{"formula": "4H-carborundum", "case": "vanadium atom occupying a silicon lattice site, 4H polytype, charge 0, spin 1/2, on the quasi-cubic site of Si, about Cs symmetry, nucleus: C with 3 Si at 1.87 to 1.88 Å and 1 V at 1.99 Å, 1.99 Å from the atom with the most spin", "xc": "r²SCAN on HSE06 geometries", "remark": "in a test radical the isotropic part was over 25% off the all-electron value", "isotropic ¹³C hyperfine coupling a [MHz]": -16.5, "axial ¹³C hyperfine coupling b (A∥ = a + 2b) [MHz]": -1.15}
{"formula": "C", "sg": "Fd-3m", "case": "Mg on C's site next to S on C's site, charge -1, spin 1/2, about Cs symmetry, nucleus: C with 3 C at 1.50 to 1.52 Å and 1 S at 1.84 Å, 1.84 Å from the atom with the most spin", "xc": "PBEsol on HSE06 geometries", "remark": "this charge is never the stable one; probably depends on the cell's size", "isotropic ¹³C hyperfine coupling a [MHz]": 130, "axial ¹³C hyperfine coupling b (A∥ = a + 2b) [MHz]": 11.3, "net spin on the atom (in its Voronoi cell) [electrons]": 0.109}